First-principles data

Formula	Theory	C-N distance in the transition state (breaking bond) [Å]	Magnitude of the transition state's imaginary frequency (rigid slab) [cm-1]	Net Bader charge on the adsorbate in the transition state [e]	Zero-point correction to the forward barrier [eV]
the reaction CH2NH* → CH2* + NH* on Al-terminated Ni2Al3(10-11)	rev-vdW-DF2	2.24	398	-2.10	-0.13